Ga2Ta3 (space group P4/mbm), (100) surface, 10.2 Å film; RPBE; DOS near EF (about ±0.2 eV) 0.654 states/eV per atom
hcp Hf (space group P63/mmc); WC; DOS near EF (about ±0.2 eV) 0.833 states/eV per atom